[HISS] Fe on In's site near the interface of amorphous HfO2 on amorphous In2O3, 3.0 Å into the amorphous In2O3 from interface 1 (remark: one site in one model; includes a wider rearrangement of the stack; involves a charge at which the stack's own anions bond to each other): E_t − E_v (+3/+2), a-In₂O₃ = 1.40 eV